Calculated properties

Within AFQMC on cohesion (against r2SCAN), MgAl2ZrN4 (space group Pc) is found to have an AFQMC correction to E$_{coh}$ of 0.04 eV atom⁻¹.

Within AFQMC on cohesion (against r2SCAN), rock salt lithium iodide is found to have an AFQMC correction to E$_{coh}$ of 0.16 eV atom⁻¹.

Within AFQMC on cohesion (against r2SCAN+rVV10), CsAgMoS$_{4}$ (cesium silver molybdenum sulfide) (space group I$\bar{4}$) is found to have an AFQMC correction to E$_{coh}$ of -0.07 eV atom⁻¹.

Y$_{4}$N$_{2}$SeS$_{2}$ (space group C2/m) was studied in AFQMC on cohesion (against r2SCAN), where its AFQMC correction to E$_{coh}$ equals 0.13 eV atom⁻¹.